| Compound | Space group | System | Functional | Fermi-contact part of the iron hyperfine field (HFF) [T] |
|---|---|---|---|---|
| FeRh4Al5 | P4/mmm | element: Fe | r2SCAN, contact part | 3.5 |